wurtzite ZnO (P63mc), [0001], [11-20] shear strain component = +3% by Tersoff (force field) -> strain energy Es 1.407 meV atom⁻¹, τ 1.235 GPa
LiC2HO2 (P-1), uniaxial strain ∥ [100]: +1.5% by HISS -> computed energy band gap 5.24 eV